Computed values

Crystal, Space group, Functional, Magnetic moment [μB/atom]
Co3 Mn2 V1, #65, r²SCAN, 1.7